compound  space group  method  result  measured
TlNbO4  P2/c  an optimally tuned hybrid with spin-orbit coupling  theoretical energy band gap 3.72 eV  -
C3H3N3I  P-1  a learned potential, which relaxed it where DFT didn't  MLIP-relaxed volume 14.44 Å³/atom; energy of formation from structural optimisation using only a machine-learning force field 0.250 eV/atom; MLIP hull distance at the MLIP-optimized geometry 469 meV atom⁻¹  -
Cs2Te  P42/mnm  r2SCAN meta-GGA  density 2.97 g/cm³; formation energy ΔEcp relative to the most competing phases 121 meV atom⁻¹  Cs2Te (Pnma): density 4.3 g/cm³ (pycnometric)
MgHfPt2Sb2  I-42d  DFT (PBE)  cell volume per atom 21.7 Å³/atom  -
SbSiTe3  R-3  r2SCAN+rVV10  theoretical smallest direct bandgap minus fundamental bandgap of an isolated layer 0.24 eV; ionisation energy of a free-standing layer 5.12 eV; work function difference ΔΦ between the two faces of a free-standing layer 0.00 eV; theoretical band gap increase from bulk to freestanding monolayer 0.61 eV; net magnetic moment per unit area of a freestanding monolayer 0 μB per nm²  -
Au2In2Ga  P63/mmc  r2SCAN meta-GGA  K0 78 GPa  -
MgHfN2  R-3m  HSE06 hybrid DFT  theoretical energy band gap 2.18 eV  -
KLaSn2O6  I-42m  r2SCAN+rVV10  net magnetization 0.00 μ_B/atom  -
Zr8O3  I4/mmm  r2SCAN meta-GGA  formation energy from the elements -1.57 eV/atom  -
CaFe4As2  Cmmm  r2SCAN meta-GGA  net magnetization 0.00 μ_B/atom  -
LaHfSbO6  P312  r2SCAN meta-GGA  formation energy from the elements -2.95 eV/atom  -
Fe2Ga9  I4/mmm  r2SCAN meta-GGA  theoretical energy band gap 0.00 eV  -
PdBrCl  P-1  optB86b-vdW  density 4.87 g/cm³; formation energy ΔEcp relative to the most competing phases 42 meV atom⁻¹  -
Ag2Se  P42/m  r2SCAN with spin-orbit coupling  r²SCAN spin-splitting energy ΔE at the VBM 0.000 meV; r2SCAN-calculated Rashba SOC parameter α of the VB edge 0.00 eV Å; conduction-band-edge spin splitting calculated with r²SCAN 0.000 meV; αR (CBM, r2SCAN) 0.00 eV Å; valley splitting Δv of the valence band edge at the r²SCAN level 0.000 meV  -
NaLiFe2F6  Pc  r2SCAN meta-GGA  max. atomic moment 3.41 Bohr magnetons; magnetization 0.00 T; magnetic energy difference ΔE = E_other − EFM (lowest-energy other order) -31 meV per magnetic atom  -
Ag2PbWO6  R3  HSE06 hybrid DFT  theoretical minimum direct band gap 1.37 eV  -